formula & symmetry & case & functional & minimum optical phonon frequency ω$_{min}$ at the Γ point (imaginary modes negative) [1/cm] \\
\hline
B20 RuSi & - & -1.5% uniaxial strain along [001] & HSE & 178.1 \\
SrYB2O6 & R-3 & - & HSE & 90.27 \\
In$_2$Rh & Cmc2$_1$ & -3% uniaxial strain along [001] & r²SCAN & 30.78 \\
AlNiSc & P6$_3$/mmc & - & PET-OMat-S (machine-learned potential) & 83.56 \\